rev-vdW-DF2 predicts that CH$_{2}$CHCH$_{2}$ adsorbed on the Mo(110) surface (remark: this method missed its lab check) has a formation energy (against CH4(g) and H2(g)) of 1.11 eV.
RPBE//rev-vdW-DF2 gives CH2CHC(O)CHCCHC adsorbed on Rh(111) (remark: the same calculation in rev-vdW-DF2 missed its lab check) a formation energy (against CH4(g), H2O(g) and H2(g)) of 9.90 eV.